Task: estimate the harmonic transition-state theory on optB88-vdW//rev-vdW-DF2 result for the reaction N2O* → NO* + N* on Rh(111) precovered with 3.0 PF3 per nm² (1.01 nm² cell) (remark: the same calculation in rev-vdW-DF2 missed its lab check on clean surfaces' barriers; the saddle is mainly another motion than the bond's breaking).
Answer: log10 of the forward rate constant in s⁻¹ (200 °C) 10.8, log10 of the forward rate constant in s⁻¹ (300 °C) 11.0, log10 of the forward rate constant in s⁻¹ (400 °C) 11.1, log10 of the backward rate constant in s⁻¹ (300 °C, per site at unit coverages) -3.8 and log10 of the reaction probability per collision from the gas (300 °C, if the layer doesn't block it) -0.2

Q: What does r2SCAN+rVV10 give for a free-standing 6-cation-layer (01-11) slab of hexagonal P-3m1 La2O3 (indexed on a 3.9 × 3.9 × 6.1 Å cell, 2×1 supercell, 2 extra O per face bound as peroxide, per 55 Å² cell) (remark: not checked against measurements)?
A: The mean bond length of peroxide O bound to 5 cations (at the surface) is 2.71 Å and the mean Bader charge of peroxide O bound to 5 cations (at the surface) is -0.82 e.

Q: What does r2SCAN+rVV10 give for the reaction Cl(g) → Cl(surface) on monolayer Cl-terminated Ge(111) (one Cl per top Ge atom) after uptake of a further 9.6 Cl atoms per nm² (1.25 nm² supercell) (remark: this method missed its lab check on metals; a rebuilt layer, which a real surface needn't reach)?
A: The mean reaction energy (from zero up to this coverage) is -2.50 eV.

Task: estimate the DFT-r2SCAN result for a Zn atom (bonded to 4 O; 3.73 Å from the defect) at an O vacancy holding one H (charge -1; as H on metal; the missing O was bonded to 3 In; nearest metals In at 1.8 Å, In at 2.0 Å, In at 3.0 Å, In at 3.5 Å and Zn at 3.5 Å) in amorphous In-Zn oxide (In:Zn = 2:1) (remark: not checked against measurements; a learned potential made the glass; it may ionize in a larger cell; metals trap two of the electrons, and in HSE06 such forms are almost never as stable as charge +1; includes a lasting rearrangement of the glass; without the cell's charged background, about 0.2 eV higher per unit of positive charge; with the core hole its sign may differ).
Answer: initial-state Zn 1s binding-energy shift (relative to its element's mean in the defect-free film) -0.04 eV and initial-state Zn 1s binding-energy shift (relative to the same atom without the defect) -0.35 eV

Q: What does LAK on r2SCAN geometries give for Si:V (Fd-3m, [V] = 3.9×10²⁰ cm⁻³, 0.781% of Si sites) (periodic dopants in charge state q = 0, undoped lattice parameters from r2SCAN, w/o SOC) (remark: not checked against measurements; its carriers are neither clearly free nor bound; the valence band edge is ill-defined)?
A: The mean energy of the minority-spin V d level in the valence band (above the valence band edge) is -0.14 eV, the bottom of the minority-spin V d level in the valence band (above the valence band edge) is -0.52 eV, the top of the minority-spin V d level in the valence band (above the valence band edge) is -0.07 eV, the filling of the minority-spin V d level in the valence band is 78 % and the share on V of the minority-spin V d level in the valence band is 27 %.

Task: estimate the r2SCAN ΔSCF on r2SCAN+rVV10 geometries result for a C atom (bonded to H and 2 C; one of 4 alike) of intact adsorbed benzotriazole on bare α-Al2O3(0001) (coverage 0.73 per nm²) (remark: not checked against measurements; less sure, as electrons probably drifted into a level that the hole pulls down).
Answer: core-level C 1s binding-energy shift (relative to C bonded to H and 2 C in gaseous benzotriazole, a mean over 4 such atoms) -0.40 eV and final-state (screening) part of the C 1s shift (relative to C bonded to H and 2 C in gaseous benzotriazole, a mean over 4 such atoms) -0.74 eV

Q: What does G0W0@ωB97X-D3(BJ)//ωB97X-D3(BJ) give for gaseous Al(CF3)2 (name: bis(trifluoromethyl)aluminium) (remark: not checked against measurements)?
A: The binding energy of occupied level 1 (counted from the highest, with levels of like energy grouped) is 9.5 eV, the binding energy of occupied level 2 (counted from the highest, with levels of like energy grouped) is 11.5 eV, the binding energy of occupied level 3 (counted from the highest, with levels of like energy grouped) is 11.9 eV, the binding energy of occupied level 4 (counted from the highest, with levels of like energy grouped) is 13.4 eV, the binding energy of occupied level 5 (counted from the highest, with levels of like energy grouped) is 14.1 eV and the binding energy of occupied level 6 (counted from the highest, with levels of like energy grouped) is 15.2 eV.

Q: What does RPBE on rescaled r2SCAN geometries give for a free-standing 0.65 nm thick (0001) film of Os (P63/mmc) (3 atomic layers, with 7.7 H atoms/nm² adsorbed in an ordered layer on the top face, 300 K, current along [11-20]) (remark: not checked against measurements)?
A: The ballistic conductance per width is 10.2 G₀/nm, the ballistic conductance per cross-sectional area is 1.21 ×10¹⁵ S/m², the ratio to the bulk's ballistic conductance per area is 1.04, the ratio to the bulk's conductivity (at the same constant relaxation time) is 0.761 and the ratio to the clean film's ballistic conductance (along the same crystal direction) is 0.824.

Task: estimate the HSE06-D3(BJ)//r2SCAN+rVV10 result for the reaction O-Sn(tBu)(NMe2)2* + H2O → O-Sn(tBu)(NMe2)(OH)* + HNMe2 (co-reactant's ligand exchange; following O-H* + Sn(tBu)(NMe2)3 → O-Sn(tBu)(NMe2)2* + HNMe2; the grafted Sn is bonded to one O of the surface) on low-cristobalite SiO2(101) carrying 4.9 single (Q³) SiOH groups per 100 Å² (cell area 1.63 nm²).
Answer: lowest unoccupied level of the slab (after the step, with any gaseous product gone, relative to vacuum) -1.68 eV

Task: estimate the DFT-r2SCAN result for a Cl substitutional on C adjacent to an Al substitutional on Si (Cl_C–Al_Si) in 4H-CSi (4H polytype, charge -2, on the C site with 4 Si at 1.88 to 1.90 Å and the Si site with 4 C at 1.88 to 1.89 Å, atom: Si with 3 C at 1.85 Å and 3 Si at 2.47 to 2.49 Å, 2.6 Å from the defect).
Answer: Bader charge of Si (ground state) 1.87 e and change in the Bader charge of Si (from the perfect crystal) -0.86 e

Task: estimate the DFT-r2SCAN result for a Pd substitutional on Zr (Pd_Zr) in HfO4Zr (P21, No. 4) (alloy with ordered site occupancies).
Answer: Bader charge of the Pd atom (defect charge +3) 1.61 e, Bader charge of the Pd atom (defect charge +2) 1.55 e, Bader charge of the Pd atom (defect charge 0) 1.49 e, Bader charge of the Pd atom (defect charge -1) 1.29 e, Bader charge of the Pd atom (defect charge -3) 0.61 e and Bader charge of the Pd atom (defect charge -4) 0.11 e

Q: What does DFT-PBEsol give for diffusion of the pair of substitutional Ru and a vacancy on Cu sites along the (211) twin boundary in θ-CuAl2 (remark: not checked against measurements; a path might leave an antisite behind; may depend on the cell's width; a lower path may exist)?
A: The migration barrier (along [01-1]) is 1.83 eV, the migration barrier (in the plane, perpendicular to [01-1]) is 1.83 eV, the migration barrier in the easiest direction minus the bulk's is -0.12 eV and the migration barrier in the easiest direction minus the bulk's, plus the segregation energy is -0.75 eV.